{"compound": "zirconium silicon tantalum yttrium oxide glass (Zr₀.₆₈Si₀.₁₆Ta₀.₁Y₀.₀₆O₂.₀₂)", "method": "r2SCAN meta-GGA", "remark": "a learned potential made the glass", "static relative permittivity": 18.5}
{"compound": "amorphous Si38B25Al21Ge16 oxide", "method": "r2SCAN meta-GGA", "remark": "a learned potential made the glass", "static relative permittivity": 4.48}
{"compound": "amorphous Si74H10N9B7 at 2.153 g/cm³", "method": "r2SCAN+rVV10", "remark": "a learned potential made the glass", "Young's modulus [GPa]": 103, "average bond length [angstrom]": 2.235, "energy of formation [eV per atom]": 0.116, "pressure [GPa]": -2.3}
{"compound": "tin zinc zirconium oxide glass (Sn₀.₄₉Zn₀.₃₉Zr₀.₁₂O₁.₆₁)", "method": "r2SCAN meta-GGA", "remark": "a learned potential made the glass", "static relative permittivity": 15.9}
{"compound": "hafnium zirconium aluminum oxide glass (Hf₀.₅₄Zr₀.₃₃Al₀.₁₃O₁.₉₃₅)", "method": "r2SCAN meta-GGA", "remark": "a learned potential made the glass", "static relative permittivity": 19.4}
{"compound": "amorphous Sb8Te64Se28", "method": "r2SCAN with HSE06's shift", "remark": "a learned potential made the glass", "index of refraction at 1550 nm": 4.341}
{"compound": "amorphous Ta50Ba30Al20 oxide", "method": "r2SCAN+rVV10", "remark": "a learned potential made the glass", "mass density (ρ) [g cm⁻³]": 6.335, "Young's modulus [GPa]": 69.0, "average cation coordination number": 6.04, "average bond length [angstrom]": 2.274, "energy of formation [eV per atom]": -3.20}
{"compound": "SiB₅.₃₃₃C₀.₃₃₃ glass (1.911 g/cc)", "method": "r2SCAN+rVV10", "remark": "a learned potential made the glass", "Young's modulus [GPa]": 158, "⟨CN⟩": 5.26, "average bond length [angstrom]": 1.857, "energy of formation [eV per atom]": 0.369, "pressure [GPa]": -5.5}